Computed values

cubic SrZrF₆ (Fm-3m) / DFT (PBEsol) / V/N: 21.5 Å^3/atom
rhombohedral AlSiS (R-3m) / rev-vdW-DF2 / V/N: 21.6 Å^3/atom
tetragonal Ru₂Ga₃ (I4/mmm), +0.75% uniaxial strain along [100] / MACE-MPA-0 (machine-learned potential) / V/N: 14.3 Å^3/atom
orthorhombic Ti₅Si (Cmmm) / r2SCAN+SOC / V/N: 16.1 Å^3/atom
orthorhombic TaNb₂ (Cmcm) / DFT (r2SCAN) / V/N: 18.0 Å^3/atom
tetragonal Ag₄Cu (I4/mmm) / optB88-vdW / V/N: 16.4 Å^3/atom
tetragonal ordered Mg₀.₅Zn₀.₅O (P4/nmm), -1.5% uniaxial strain along [100] / DFT (r2SCAN) / V/N: 9.5 Å^3/atom
rhombohedral Pd₃Al (R-3m) / DFT (PBEsol) / V/N: 14.3 Å^3/atom